DFT results

NaYPaS4 (#74)
functional: r²SCAN+rVV10
electron effective mass m*: 1.30 m₀

Rb2CdNp2Se6 (#12)
functional: r²SCAN+rVV10
electron effective mass m*: 37.00 m₀

Fe2VS4 (#8)
functional: r2SCAN meta-GGA
electron effective mass m*: 1.50 m₀

C10H12La2O16 (#14)
functional: r²SCAN+rVV10
electron effective mass m*: 21.00 m₀